First-principles data

r²SCAN gives UFe2P2 (I4/mmm) a reflectance (450 nm) of 43 %, a reflectance (550 nm) of 50 %, a reflectance (633 nm) of 53 % and a reflectance (650 nm) of 54 %.

r²SCAN gives TiCrAl₆ (P4/mmm, no. 123) a reflectance (450 nm) of 54 %, a reflectance (550 nm) of 59 %, a reflectance (633 nm) of 57 % and a reflectance (650 nm) of 57 %.

r²SCAN predicts that Y8GeSi3Se4 (R-3m) has a reflectance (450 nm) of 32 %, a reflectance (550 nm) of 34 %, a reflectance (633 nm) of 38 % and a reflectance (650 nm) of 38 %.

r²SCAN gives Ag₇As (Fm-3m, no. 225) a reflectance (450 nm) of 69 %, a reflectance (550 nm) of 73 %, a reflectance (633 nm) of 74 % and a reflectance (650 nm) of 76 %.

r²SCAN predicts that HfTiNbRh (P4mm, no. 99) has a reflectance (450 nm) of 49 %, a reflectance (550 nm) of 56 %, a reflectance (633 nm) of 63 % and a reflectance (650 nm) of 63 %.

r²SCAN gives CaCu₂GaAl (P4/nmm, no. 129) a reflectance (450 nm) of 69 %, a reflectance (550 nm) of 76 %, a reflectance (633 nm) of 77 % and a reflectance (650 nm) of 77 %.

r²SCAN predicts that Ti6BTe2 (P-62m) has a reflectance (450 nm) of 46 %, a reflectance (550 nm) of 54 %, a reflectance (633 nm) of 56 % and a reflectance (650 nm) of 57 %.

r²SCAN predicts that Np₂AsN₂ (P-3m1, no. 164) has a reflectance (450 nm) of 43 %, a reflectance (550 nm) of 46 %, a reflectance (633 nm) of 45 % and a reflectance (650 nm) of 44 %.